DFT results

Crystal  Theory  Remark  Result
the gas-phase reaction VCl3(NMe2) → VCl3 + NMe2  a collision-limit estimate on ωB97M-V//PBE0-D3(BJ)  not checked against measurements; unsure, as CCSD(T) disagrees  upper-limit estimate of log10(k∞ / s⁻¹) at T = 300 °C -2.8; upper-limit estimate of log10(k∞ / s⁻¹) at T = 400 °C 0.5
gas-phase reaction HfCpCl3 → HfCpCl2 + Cl  a collision-limit estimate on PBE0-D3(BJ)  not checked against measurements  upper-limit estimate of log10(k∞ / s⁻¹) at T = 200 °C -36.5; upper-limit estimate of log10(k∞ / s⁻¹) at T = 300 °C -27.3; upper-limit estimate of log10(k∞ / s⁻¹) at T = 400 °C -20.8
the gas-phase reaction Hf(OMe)3(OiPr) → Hf(OMe)2(OiPr) + OMe  a collision-limit estimate on r²SCAN-D4//PBE0-D3(BJ)  not checked against measurements  upper-limit estimate of log10(k∞ / s⁻¹) at T = 200 °C -31.1